Calculated properties

monoclinic SnPSeS₂ (Pc, monoclinic) by r2SCAN+rVV10 => enthalpy of formation -0.38 eV/atom
Cs2NaSbBr6 (Fm-3m) by r2SCAN+rVV10 => enthalpy of formation -1.50 eV/atom
hexagonal PaBeSi (P6₃/mmc, hexagonal) by r²SCAN => enthalpy of formation -0.50 eV/atom
Mg2MnWO6 (R3) by r2SCAN+U => enthalpy of formation -2.56 eV/atom
Na5Hg3 (C2/m) by PBE => enthalpy of formation -0.21 eV/atom
spinel mercury chromite by r2SCAN+U => enthalpy of formation -1.82 eV/atom
orthorhombic RbAgSm₂S₄ (Cmcm, orthorhombic) by PBE => enthalpy of formation -1.59 eV/atom
orthorhombic CaMgPoTe (I2₁2₁2₁, orthorhombic) by HSEsol => enthalpy of formation -1.14 eV/atom
hexagonal calcium monoselenide (CaSe) (P6₃/mmc, hexagonal) by r²SCAN => enthalpy of formation -2.25 eV/atom [experimental value: CaSe (Fm-3m): formation enthalpy -368.4 kJ/mol]
hexagonal Li₂Gd₂GaGe (P6̄m2, hexagonal) by r²SCAN => enthalpy of formation -0.55 eV/atom
(C4H4N2)(C2I2) (C2/m) by rev-vdW-DF2 => enthalpy of formation 0.31 eV/atom
orthorhombic Cs₃Lu₇Se₁₂ (Pnnm, orthorhombic) by r2SCAN+rVV10 => enthalpy of formation -2.05 eV/atom
triclinic NiFe₂F₆ (P1, triclinic) by r2SCAN+U => enthalpy of formation -2.37 eV/atom
hexagonal ScNi₂CuZn₂ (P6/mmm, hexagonal) by r²SCAN => enthalpy of formation -0.30 eV/atom
orthorhombic Fe₃O₃N (Ima2, orthorhombic) by r²SCAN => enthalpy of formation -1.21 eV/atom
tetragonal sodium lanthanum disulfide (NaLaS₂) (I4₁/amd, tetragonal) by r2SCAN+rVV10 => enthalpy of formation -2.13 eV/atom
monoclinic KLi₂Be₃P₃ (C2/m, monoclinic) by r²SCAN => enthalpy of formation -0.58 eV/atom
Cs2LiF3 (Cmcm) by r2SCAN0 => enthalpy of formation -2.99 eV/atom
CdI2-type vanadium dibromide by r2SCAN+U => enthalpy of formation -1.21 eV/atom [experimental value: formation enthalpy -87.3 kcal/mol, or -1.26 eV/atom (298 K)]
orthorhombic Sr₂FeCuAs₂F₂ (Pccm, orthorhombic) by r²SCAN => enthalpy of formation -2.03 eV/atom
RbBaGdH6 (P21) by r²SCAN => enthalpy of formation -0.54 eV/atom
KNaCr2F6 (Pc) by PBE => enthalpy of formation -2.43 eV/atom
orthorhombic Rh₂TaSbO₈ (Imm2, orthorhombic) by r²SCAN => enthalpy of formation -1.69 eV/atom
orthorhombic MnFe₂O₂F₄ (Pnnm, orthorhombic) by r2SCAN+U+rVV10 => enthalpy of formation -2.39 eV/atom